Calculated properties

Compound & Space group & Case & experiment & Theory & Remark & Calculated minimum direct band gap [eV] \\
\hline
rock-salt LiCl & Fm$\bar{3}$m, No. 225 & - & band gap 9.4 eV (rock salt, mostly low-temperature values) & HSE06+D3(BJ) & - & 7.997 \\
TaNbO$_{5}$ & Pmn2$_{1}$, No. 31 & (100) face, film thickness 9.6 Å & - & HSE06@PBE & - & 4.191 \\
Pb$_{5}$Se$_{4}$Te & C2/m, No. 12 & - & - & WC & doubtful: the gap is so narrow that the bands may be crossed or inverted & 0.097 \\
AlAs & - & (10-10) film, about 14 Å thick, with Sb for the outermost As & - & DFT-HSE06 & - & 1.396 \\
CsCl & - & (110) thin film, t ≈ 14 Å, outermost Cl atoms replaced with F & - & PBE0+D3(BJ)-ATM & - & 5.241 \\
chalcopyrite AgGaS$_{2}$ & I$\bar{4}$2d, No. 122 & (110) face, film thickness 4.0 Å & bulk AgGaS2 (chalcopyrite, I-42d): band gap 2.75 eV & DFT (LDA) & - & 2.654 \\
ZrOS & P2$_{1}$3, No. 198 & - & - & DFT-PBE & - & 3.086 \\
PbSn$_{3}$O$_{4}$ & P4mm, No. 99 & 2D sheet, 1L nanosheet & - & HSE06@PBE & - & 3.713 \\